Simulation summary

Crystal & System & Theory & Remark & Silicon-chlorine distance in the transition-state geometry, for the bond that forms [Å] & Oxygen-chlorine distance in the transition-state geometry, for the bond that forms [Å] & Cl-Cl interatomic distance at the saddle point, a bond the reaction breaks [Å] & Silicon-oxygen distance in the transition-state geometry, for the bond that breaks [Å] & ω_imag at the TS, lower bound on its absolute value [cm^-1] \\
\hline
amorphous SiO2 with 4.1 F/nm² & etch step (*O)2SiF2 + Cl2(g) → (*O)SiClF2 + *OCl (Cl2 breaking the Si-O back bond; once the site has reacted with 1 HF), at a site where one Si atom starts bonded to F at 1.56, F at 1.57, O at 1.60, O at 1.60 Å, 1.45 nm² cell & r²SCAN+rVV10 & one patch of a glass that a learned potential made; one site of one small amorphous model; the surface is metastable, as it has a lower form & 2.21 & 2.22 & 2.90 & 1.74 & 257 \\